Formula; Space group; System; Theory; Cleavage energy [J m⁻²]
Ga2SnI6; R3; 2D sheet, N = 2 layers; rVV10; 0.26
RhBr3; C2/m; 2D sheet, N = 2 layers; PET-MAD-S 1.6+D3(BJ) (machine-learned potential); 0.27
CdI2-type CaI2; P-3m1; sheet, 4 layers; rVV10; 0.24
PdSnSe3; P21/m; 2D sheet, N = 2 layers; r2SCAN+D3(BJ)-ATM; 0.31
Cu2SnBr6; R-3; 2D sheet, N = 4 layers; HSE06+D3; 0.19
ordered ZrS1.25Se0.25Te0.5; Pm; 2D sheet, 1 layer thick; rVV10; 0.33
Al2Te5; C2/m; 2D sheet, N = 3 layers; rVV10; 0.37
HfNbSn2S8; Pm; 2D sheet, N = 2 layers; rVV10; 0.39
In3Ga3S2Te4; Cm; 2D sheet, N = 3 layers; PET-MAD-S 1.6+D3(BJ) (machine-learned potential); 0.26
Hf2PtS3Se3; Cm; 2D sheet, N = 2 layers; HSE06+D3; 0.29
TlOCl; Pmmn; 2D sheet, 1 layer thick; r2SCAN+D3(BJ); 0.21
YInSe3; R3m; 2D sheet, N = 2 layers; PET-MAD-S 1.6+D3(BJ) (machine-learned potential); 0.49